PBEsol ΔSCF on r2SCAN+rVV10 geometries predicts that a surface Si atom (bonded to 3 N, and to I of the adsorbate; 0.4 Å below the adsorbate-free surface's top heavy atom; one of 2 alike) beside intact adsorbed SiH2I2 on bare β-Si3N4 (0001) surface (surface coverage 0.67 nm⁻²) (remark: its lab check passed, but had no case like this; the surface is metastable, as it has a lower form; at best metastable, as a reacted form is lower) has a core-level Si 2p3/2 binding energy (from the vacuum level of the adsorbate-free surface, calibrated to one measured line) of 106.81 eV and a core-level Si 2p3/2 binding-energy shift (relative to the substrate's own line) of 0.09 eV.